Calculated properties

Compound, Space group, System, Method, Result
cubic Gd3Sb5O12, I-43m, -, r2SCAN, shear modulus 45 GPa; Young's modulus 111 GPa
cubic MgTi3N, Pm-3m, (310) slab, r2SCAN, surface energy 2.20 J/m2
Zn8Te2Se5S, P3m1, -, r2SCAN, shear modulus 28 GPa; Young's modulus 74 GPa
MgNiPt4Zn4, P-1, -, r2SCAN, net magnetic moment 0.00 μB/atom